First-principles data

We ran r2SCAN on HSE06 geometries on Cl on C's site in 4H-SiC (P63mc) (4H polytype, charge +2, spin 1/2, on the hexagonal site of C, about Cs symmetry, nucleus: C with 4 Si at 1.83 to 1.91 Å, 1.83 Å from the atom with the most spin) (remark: in a test radical the isotropic part was over 25% off the all-electron value) and found that its ¹³C Fermi contact term a is 29.9 MHz and its ¹³C anisotropic hyperfine parameter b (A∥ = a + 2b) is 1.68 MHz.
We ran hybrid DFT (HSE06) on a substitutional Ti dopant in diamond (C) (charge -1, spin 1/2, about D2d symmetry, nucleus: C with 3 C at 1.49 Å and 1 Ti at 1.85 Å, 1.85 Å from the atom with the most spin, mean of 4 alike) and found that its ¹³C Fermi contact term a is -12.0 MHz, its ¹³C anisotropic hyperfine parameter b (A∥ = a + 2b) is 0.78 MHz, its site spin magnetisation (Voronoi-cell integration) is 0.014 electrons, its s-orbital spin population in the atom's PAW sphere is -0.002 electrons and its site-projected net spin of p character (PAW sphere) is -0.012 electrons.